Calculated properties

1. B1 MgO, substitutional antimony impurity at the magnesium site, charge -1, no free-carrier scattering, 1e20 defects/cm³: PBEsol (partly with r2SCAN force constants) + T-matrix and Boltzmann transport (remark: the same calculation in r2SCAN missed its lab check on dopants that give free carriers; the defect's scattering is probably a little low; may not be converged in the phonon mesh) lattice thermal conductivity at 300 K (with only the defect's force-constant change) 25.1 W/(m K)
2. hydroxylated monoclinic HfO2(-111) with terminal and bridging OH densities of 2.3 and 2.3 nm⁻² respectively, band of the S-C stretch of CH2 bonded to C and S (one mode per cell) at the reacting site after the step OH* + EtSH → SEt* + H2O, 1.3 nm² cell: r2SCAN+rVV10 (remark: such values missed their lab check in r2SCAN+rVV10; the product may have lower forms) harmonic wavenumber 664 cm-1, harmonic wavenumber with D in place of H 616 cm-1
3. TiB2 (P6/mmm, no. 191), chromium diffusion via vacancies, on Ti's site, paired with a vacancy of Ti: PBEsol on r2SCAN geometries magnetic moment of Cr (in the lowest state) 0 μB
4. cubic Y2O3, complex formed by hydrogen in an interstitial position and hydrogen in an interstitial position, charge -1, spin 1/2, about C3 symmetry, nucleus: Y with 6 O at 2.29 Å and 1 H at 2.49 Å, 2.49 Å from the atom with the most spin: DD-PBE0 on HSE06 geometries (remark: this charge is never the stable one; the isotropic part lacks core polarization) isotropic ⁸⁹Y hyperfine coupling a 6.79 MHz, axial ⁸⁹Y hyperfine coupling b (A∥ = a + 2b) -0.50 MHz
5. zinc-blende GaP (F-43m), Pt on Ga's site, charge -2, spin 1/2, about Cs symmetry, nucleus: P with 4 Ga at 2.36 to 2.38 Å, 6.03 Å from the atom with the most spin: DFT-HSE06 (remark: the isotropic part lacks core polarization) principal ³¹P hyperfine value (smallest in size) 35.7 MHz, principal ³¹P hyperfine value (middle in size) 36.4 MHz, principal ³¹P hyperfine value (largest in size) 50.3 MHz
6. aqueous conversion of [Mg(C2H4NO2)(OH)(H2O)3] (octahedral, singlet, ligand bound by 1 amine N and 1 carboxyl O) to [Mg(C2H4NO2)(OH)(H2O)2] (trigonal bipyramidal, singlet, ligand bound by 1 amine N and 1 carboxyl O), balanced by liquid water; ligand, in any protonation state: glycinate: r2SCAN-D4/SMD//B3LYP-D4 with no outer waters (remark: not checked against measurements) standard Gibbs energy change at 25 °C 1.6 kJ/mol
7. Ni(CH2CHCH2)2* → Ni(CH2CHCH2)* + CH2CHCH2* on Cl-precovered (5.2 nm⁻²) Ni/Si-terminated NiSi(111), 1.16 nm² cell: RPBE//rev-vdW-DF2 (remark: the layer rearranges into a higher form than its reference, and a lower one may exist; the search may have missed a lower arrangement of the layer; the reactant is unbound in this method, so this means little) activation barrier from the adsorbed reactant 0.00 eV
8. Mg_i in amorphous Ga2O3, Fermi level at mid-gap: DD-PBE0 on r2SCAN geometries (remark: not checked against measurements; a learned potential made the glass) most stable charge state 2 e
9. gaseous InCp3, name: tris(cyclopentadienyl)indium: binary-encounter-Bethe (BEB) theory on Hartree-Fock orbitals with an ωB97M-V threshold (remark: not checked against measurements) total electron-impact ionization cross section at 10 eV 1.76 Å², total electron-impact ionization cross section at 12 eV 4.14 Å², total electron-impact ionization cross section at 15 eV 7.52 Å², total electron-impact ionization cross section at 20 eV 14.7 Å², total electron-impact ionization cross section at 30 eV 25.6 Å², total electron-impact ionization cross section at 50 eV 34.8 Å²
10. oxidation of the Si–H bond in the silicon cluster model SiH(SiH3)F–H by HO2⁻ in aqueous solution, 3 further explicit waters, etchant at 1 mol/L, multistep oxidation: ωB97M-V/SMD//B3LYP-D4 (remark: this method missed its lab check; probably too high, as this functional overestimates saddles with a long O-O bond) gas-phase electronic part of the Gibbs energy barrier at 25 °C 65.6 kJ/mol, continuum solvation part of the Gibbs energy barrier at 25 °C 13.5 kJ/mol, zero-point part of the Gibbs energy barrier at 25 °C -8.4 kJ/mol, thermal enthalpy part of the Gibbs energy barrier at 25 °C -0.8 kJ/mol, entropic (-TΔS) part of the Gibbs energy barrier at 25 °C 2.5 kJ/mol
11. amorphous InGaZnO_x (In/Ga/Zn molar ratio 2/1/3), Ga atom (bonded to 5 O; 3.77 Å from the defect) at interstitial H (charge -1; as a hydroxyl; nearest metals Zn at 2.5 Å, Zn at 2.5 Å, In at 2.7 Å, Ga at 2.7 Å and Zn at 3.2 Å): LAK on r2SCAN geometries (remark: such values missed their lab check; a learned potential made the glass; it may ionize in a larger cell; metals trap two of the electrons, and in HSE06 such forms are almost never as stable as charge +1) quadrupole coupling C_Q of ⁷¹Ga 6.6 MHz
12. A-type La2O3, complex formed by a substitutional zirconium impurity at the lanthanum site and a substitutional nitrogen impurity at the oxygen site, charge +3, spin 1/2, on the O site with 4 La at a mean 2.39 Å, about C1 symmetry, nucleus: Zr with 5 O at 2.08 to 2.17 Å and 1 N at 2.25 Å, part of the defect, 2.25 Å from the atom with the most spin: DD-PBE0 on HSE06 geometries (remark: the isotropic part lacks core polarization) axial ⁹¹Zr hyperfine coupling b (A∥ = a + 2b) -1.73 MHz
13. the reaction Ru(C6H6)* → Ru(cyclo[CCHCHCHCHCH])* + H* on Ru/Si-terminated CsCl-type RuSi(110) precovered with 14.4 Si per nm², 0.97 nm² cell: RPBE//rev-vdW-DF2 (remark: this method puts whole depositions too far uphill; the surface itself rearranges) reaction energy (each species adsorbed separately) 0.61 eV
14. α-In2Se3-prototype monolayer GaInSe2Te (top to bottom Se-In-Te-Ga-Se), relaxed from a polar start, fourfold metal below and sixfold above: r2SCAN+rVV10 (remark: not checked against measurements; rough, as the gap is nearly or fully closed; another form is lower than the polar one) valence band maximum relative to the vacuum above (at Γ) -5.624 eV, conduction band minimum relative to the vacuum above (at 0.09 of the way from Γ to M) -5.633 eV
15. low-cristobalite SiO2 (101) facet terminated by single silanols at 4.9/nm², C atom (in C12H15HfS; bonded to H, 2 C and Hf; one of 8 alike) of the adsorbed product of the step O-Hf(MeCp)2(OMe)* + H2S → O-Hf(MeCp)2(SH)* + MeOH (earlier: Hf(MeCp)2Me(OMe) binds at O-H and loses Me as CH4), coverage 0.61 per nm²: HSE06 ΔSCF on r2SCAN+rVV10 geometries (remark: not checked against measurements; the product may have lower forms) core-level C 1s binding-energy shift (relative to C bonded to H, 2 C and Hf in gaseous Hf(MeCp)2Me(OMe), a mean over 4 such atoms) 0.44 eV
16. cubic ZnTe, zinc vacancy, net spin 1 μB at charge -1 and 0 μB at charge -2: DD-r2SCAN (remark: such values missed their lab check) vertical emission energy if radiative (electron capture at charge -1) 1.78 eV, vertical photoionization energy (hole release from charge -1) 0.71 eV
17. Ag (Fm-3m, no. 225), solute Cd atoms: RPBE on r2SCAN geometries (remark: the same calculation in r2SCAN missed its lab check on differences between solutes) equilibrium activation energy of diffusion by vacancies, from its most stable site 1.11 eV
18. Si-C bond oxidation of SiF3-CH2SiH3 (cluster model for SiC or SiCO) by aqueous peroxyacetic acid, 3 further explicit waters, etchant at 1 mol/L, multistep oxidation: ωB97M-V/SMD//B3LYP-D4 (remark: this method missed its lab check; probably too high, as this functional overestimates saddles with a long O-O bond) Gibbs energy barrier at 25 °C (largest rise from the reactants or any minimum reached first) 127.6 kJ/mol, log10 of the Eyring rate per bond in s⁻¹ (25 °C, 1 mol/L of etchant) -9.6, log10 of the second-order Eyring rate constant per bond in L mol⁻¹ s⁻¹ (25 °C, dilute limit) -9.6
19. AlSb (F-43m) with Ge on 3.12% of the Sb sites (5.4×10²⁰ cm⁻³), periodic array of neutral dopants, at the undoped r2SCAN+rVV10 lattice, no spin-orbit coupling: DFT-r2SCAN (remark: the same calculation in HSE06 missed its lab check) optical effective mass (undoped host with as many holes in rigid bands) 0.417 m_e, unscreened plasma energy (undoped host with as many holes in rigid bands) 1.33 eV
20. ScAl (Pm-3m), Mn on Sc's site: PBEsol on r2SCAN geometries (remark: not checked against measurements) solution energy (against bulk Mn and bulk Sc) 1.24 eV
21. anatase-type TiO2 with Ti-site co-doping by 2 Mg and 4 Sb per 12 formula units, lowest arrangement found, stress-free, space group P-1, the ideal anatase cell's axes a ≤ b: DFT-PBEsol (remark: not checked against measurements) lattice constant a 3.851 Å, lattice constant b 3.862 Å, lattice constant c 9.768 Å, volume per formula unit 36.32 Å³, largest deviation of a cell angle from 90° 0.2 degrees
22. TiSi (Pnma, no. 62), complex formed by a titanium vacancy and nitrogen in an interstitial position: RPBE + defect scattering theory (remark: not checked against measurements; only the initial slope, as a whole at.% may add far less) residual resistivity in the dilute limit (averaged over directions) 115 μΩ cm per at.%
23. missing oxygen atom near the interface of o-Hf0.5Zr0.5O2(100) on a-Al2O3, 5.9 Å into the orthorhombic Hf0.5Zr0.5O2 from interface 1, total charge 0, reaction: among the atoms of the O vacancy + H2, a step that breaks Zr-H and Hf-H and forms Hf-H: r2SCAN+rVV10 (remark: one path at one site in one model; not checked against measurements) energy of the final state relative to the neutral site alone and H2 in the gas -1.30 eV
24. 4H-SiC, complex formed by fluorine in an interstitial position and silicon on the carbon site, 4H polytype, charge 0, spin 1/2, on the hexagonal site of C, about Cs symmetry, nucleus: Si with 3 C at 1.87 to 1.88 Å and 1 Si at 2.18 Å, 2.18 Å from the atom with the most spin, mean of 2 alike: r2SCAN on HSE06 geometries (remark: this charge is never the stable one; the isotropic part lacks core polarization) isotropic ²⁹Si hyperfine coupling a -4.03 MHz, axial ²⁹Si hyperfine coupling b (A∥ = a + 2b) -2.76 MHz
25. reaction Si2Cl6* → 2 SiCl3* on Si-terminated IrSi(011) (axes b < a < c) precovered with 19.1 Ir per nm², 1.57 nm² cell: harmonic transition-state theory on r2SCAN+rVV10//rev-vdW-DF2 (remark: the same calculation in rev-vdW-DF2 missed its lab check on clean surfaces' barriers; the surface itself rearranges; DFT didn't follow the whole path; the saddle is mainly another motion than the bond's breaking; may be too fast, as any rise to the separated fragments isn't counted) log10 of the forward rate constant in s⁻¹ (200 °C) 5.2, log10 of the forward rate constant in s⁻¹ (300 °C) 6.4, log10 of the forward rate constant in s⁻¹ (400 °C) 7.3
26. aqueous-phase scission of the scandium–oxygen bond in ScCl2(H2O)-OSc(OH)2(H2O) (a molecular model for Sc2O3) by HF, 3 further explicit waters, etchant at 1 mol/L, a path on which the metal first binds the new group: PBE0-D3(BJ)/SMD//B3LYP-D4 (remark: this method missed its lab check; the change with temperature is unreliable; the metal has fewer neighbors than in many solids, so may react far more easily than its film; the metal may hold too few waters; ωB97M-V's barriers on metals are below measured ones; forms with a further bridge, which can be much lower, were left out) log10 of the Eyring rate per bond in s⁻¹ (80 °C, 1 mol/L of etchant) 5.6
27. amorphous ternary oxide containing indium and zinc in a mole ratio of 1 to 2, O atom (bonded to 4 In; 3.38 Å from the defect) at interstitial H (charge -1; as a hydroxyl; nearest metals In at 2.4 Å, Zn at 2.5 Å, Zn at 2.5 Å, In at 2.6 Å and Zn at 3.4 Å): HSE06 on r2SCAN geometries (remark: such values missed their lab check; a learned potential made the glass; it may ionize in a larger cell; metals trap two of the electrons, and in HSE06 such forms are almost never as stable as charge +1) quadrupole coupling C_Q of ¹⁷O 1.90 MHz
28. the aqueous conversion of [Hf(C9H6NO)(OH)3(H2O)] (distorted octahedral, singlet, ligand bound by 1 phenolic O and 1 ring N) to [Hf(C9H6NO)(OH)3(H2O)2] (octahedral, singlet, ligand bound by 1 phenolic O), balanced by liquid water; ligand, in any protonation state: 8-hydroxyquinolinate: ωB97M-V/SMD//B3LYP-D4 with no outer waters (remark: not checked against measurements) standard Gibbs energy change at 25 °C 22.7 kJ/mol
29. Sc2Al (P63/mmc), randomly placed Sc atoms on Al sites, 5.9 per 100 lattice sites, or 18% of the Al sites, atoms at rest, averaged over directions: LDA + Kubo-Greenwood on PBEsol geometries residual resistivity 166 μΩ cm, residual resistivity per defect concentration 28 μΩ cm per % of sites
30. hydroxylated (1-102) surface of α-Al2O3, with terminal and bridging OH at 4.1 and 4.1 nm⁻² respectively, etch step *Al + *OH + HCl(g) + H2O(g) → *Al-Cl + H2O(g) + H2O(g) (HCl turning OH into H2O, with H2O as the proton's relay), 1.22 nm² cell: HSE06-D3(BJ)//r2SCAN+rVV10 (remark: not checked against measurements) co-adsorption energy of both molecules before reaction (negative if bound) -2.46 eV, reaction energy (from the separated reactants to the separated products, at the best site found) -0.46 eV
31. P substituting for Cu at the coincidence interface of Al-terminated θ-CuAl2(001) with Ta-terminated WC-type TaN(0001), one solute atom per 1.08 nm², matched at 3:15 surface cells, rotated by 15°, TaN strained by 0.1% and -3.7%: DFT-PBEsol (remark: not checked against measurements; an idealized interface, with no sites tried inside the TaN) segregation energy from a substitutional site in bulk CuAl2 (negative if bound) (most stable site) -0.77 eV
32. amorphous ternary oxide containing gallium and zinc in a mole ratio of 1 to 1, H atom (neighbours Ga at 1.56 Å (which has 2 O), Ga at 1.96 Å (4 O); nearest O at 2.30 and 2.50 Å) at an O vacancy with one H 2.5 Å away (charge 0; as H on metal; the missing O was bonded to 1 Ga and 2 Zn; the metals nearest to the vacant site are Ga at 1.6 Å, Zn at 1.7 Å, Zn at 2.3 Å, Ga at 3.2 Å and Ga at 3.4 Å): DFT-r2SCAN (remark: a learned potential made the glass; this form is never the stable one in HSE06) net s spin on the atom (in its PAW sphere) 0.041 electrons